Computed values

Calculations on Sc on Hf's site near the interface of amorphous HfO2 on amorphous InGaZn4O7 (0.7 Å into the amorphous HfO2 from interface 1, at a site bonded to 5 O) with HSE06 (remark: one site in one model; this method missed its lab check) yield an A_iso(17O) of the atom with the highest spin population, q = 0 of -42.0 MHz.